{"compound": "amorphous InGaZnO4 of low density (4.75 g/cm³)", "system": "In atom (neighbours O at 2.03, 2.10, 2.15 and 2.23 Å; H at 1.83 Å; nearest metal Ga at 2.96 Å; 1.83 Å from the defect) at an O vacancy holding one H (charge +1; as H on metal; the missing O was bonded to 3 In; nearest metals In at 1.9 Å, In at 2.1 Å, In at 2.1 Å, Zn at 3.2 Å and Zn at 3.4 Å)", "method": "LAK on r2SCAN geometries", "remark": "such values missed their lab check, which had only other elements; a learned potential made the glass", "¹¹⁵In quadrupolar coupling constant C_Q [MHz]": 210, "electric field gradient asymmetry parameter": 0.79}